| Compound | Method | Remark | Electron barrier [eV] | Hole barrier [eV] |
|---|---|---|---|---|
| ZrSi/CdSe(0001) Schottky junction | r²SCAN with HSE06 band edges | this method failed a lab check: a barrier's change between two contacts on one III–V crystal; this method failed a lab check: a barrier's change between two nitrides or other such compounds on Si or Ge | -0.363 | 1.78 |
| C2/m Ni3Sn4(001) on I-43d Sc4C3(110) | r²SCAN+rVV10 with HSE06 band edges | this method failed a lab check: a barrier's change between two metals on one substrate | 1.07 | -0.0962 |